Computed values

Holes in K2Zr(IO3)6 in R-3 was studied in HSE06 with spin–orbit coupling, where its Seebeck coefficient at 900 K (doping 1e+18 per cm³) equals 760 μV/K, its Seebeck coefficient at 900 K (doping 1e+19 per cm³) equals 561 μV/K, its Seebeck coefficient at 900 K (doping 1e+20 per cm³) equals 363 μV/K and its Seebeck coefficient at 900 K (doping 1e+21 per cm³) equals 164 μV/K.
Positive charge carriers (holes) in Na3VOS3 in Cmc2_1 was studied in r2SCAN with spin–orbit coupling, where its Seebeck coefficient at 900 K (doping 1e+18 per cm³) equals 797 μV/K, its Seebeck coefficient at 900 K (doping 1e+19 per cm³) equals 598 μV/K, its Seebeck coefficient at 900 K (doping 1e+20 per cm³) equals 401 μV/K and its Seebeck coefficient at 900 K (doping 1e+21 per cm³) equals 210 μV/K.
Within r2SCAN with spin–orbit coupling, electrons in Li2PtO3 in C2/m is found to have a Seebeck coefficient at 900 K (doping 1e+18 per cm³) of -775 μV/K, a Seebeck coefficient at 900 K (doping 1e+19 per cm³) of -577 μV/K, a Seebeck coefficient at 900 K (doping 1e+20 per cm³) of -380 μV/K and a Seebeck coefficient at 900 K (doping 1e+21 per cm³) of -197 μV/K.
Free carriers (electrons) in silver permanganate in P2_1/c was studied in HSE06 with spin–orbit coupling, where its Seebeck coefficient at 900 K (doping 1e+18 per cm³) equals -748 μV/K, its Seebeck coefficient at 900 K (doping 1e+19 per cm³) equals -598 μV/K, its Seebeck coefficient at 900 K (doping 1e+20 per cm³) equals -400 μV/K and its Seebeck coefficient at 900 K (doping 1e+21 per cm³) equals -203 μV/K.